Computed values

crystal & space group & theory & result \\
\hline
tetradymite-type Hf2PTe2 & R-3m & Eliashberg theory (on r2SCAN's linear response, with PBEsol's spin-orbit correction) & Sommerfeld constant from r2SCAN with any spin-orbit coupling correction included 4.84 mJ/(mol K²); anisotropic Eliashberg T$_c$ (r2SCAN, with any spin-orbit correction) 0.2 K; electron-phonon mass enhancement parameter λ 0.394; r2SCAN superconducting transition temperature from isotropic Eliashberg theory including any spin-orbit correction 0.2 K; r2SCAN London penetration depth λ$_L$ in the clean limit, including any SOC correction 64 nm; ξ$_0$ (clean limit, r2SCAN + any SOC correction) 3099 nm \\
tetragonal Hf$_3$Te$_2$ & I4/mmm & Eliashberg theory (on r2SCAN's linear response, with PBEsol's spin-orbit correction) & Sommerfeld constant from r2SCAN with any spin-orbit coupling correction included 5.85 mJ/(mol K²); anisotropic Eliashberg T$_c$ (r2SCAN, with any spin-orbit correction) 0.3 K; EPC constant λ (r2SCAN, SOC-corrected where applicable) 0.37; r2SCAN superconducting transition temperature from isotropic Eliashberg theory including any spin-orbit correction 0.0 K; electron–phonon coupling constant times mean square phonon energy 43.3 meV²; ω$_{log}$ (r2SCAN, with any SOC correction) 8.7 meV \\